Simulation summary

| Crystal | Space group | Case | Theory | Remark | Magnetic moment of Hf (on the site nearest the fault plane) [μB] | Magnetic moment of Hf (far from the fault) [μB] |
|---|---|---|---|---|---|---|
| Ti | P63/mmc | Hf on Ti's site at the top of the slip by 1/3[-12-10] on (10-10) | r2SCAN meta-GGA | this method probably overstates the magnetism | 0.01 | 0.00 |